Computed values

Formula & Symmetry & Case & Theory & Remark & Result \\
\hline
SnRuLa & C2/m, monoclinic & (001) facet, 9.9 Å film & DFT (r2SCAN) & - & density of states within about 0.2 eV of the Fermi level 0.369 states/eV per atom \\
Rh2NiAl4 & R-3m & (10-11) surface, 14.1 Å film & DFT (PBEsol) & - & surface energy 2.13 J/m2 \\
Fe3Ni13 & P-6m2 & Au substituting for Ni (next to 12 Ni), 1 in 39 & DFT (PBEsol) & - & density of states within about 0.4 eV of the Fermi level 1.008 states/eV per atom; spin polarisation near the Fermi level -55.89 %; net spin moment of the cell 48.24 μB; largest spin moment on one atom 2.846 μB \\
MgHfZrZn & P4mm & (110) surface, 8.7 Å film & DFT (PBEsol) & - & work function 3.77 eV \\
BeNaSb & P6$_{3}$/mmc, hexagonal & (11$\bar{2}$0) facet, 8.3 Å film & hybrid DFT (HSE06) & - & calculated smallest direct gap 1.860 eV \\
CuScY & I4mm, tetragonal & (110) facet, 7.0 Å film & hybrid DFT (HSE06) & - & work function 2.96 eV \\
HfScP$_{2}$ & I4$_{1}$/amd, tetragonal & - & DFT (LDA) & doubtful: it includes the strain energy of another functional's geometry & formation energy -1.52 eV/atom \\
Lu$_{2}$YFr$_{3}$S$_{6}$ & C2/m, monoclinic & - & PET-MAD-S 1.6+D3(BJ) (machine-learned potential) & - & shear modulus (Hill average) 25.93 GPa; Young's modulus (Hill average) 65.18 GPa; highest zone-centre vibration of the computed cell 271.8 cm⁻¹; energy of mixing from FrLuS2 and FrYS2 in the R-3m structure 0.097 meV/atom; Poisson's ratio (Hill average) 0.257; longitudinal speed of sound in a polycrystal 3.555 km/s \\